Computed values

r²SCAN run on hexagonal C1 Hf3 Pt3 V2 in No. 193 finished: computed band gap = 0.0 eV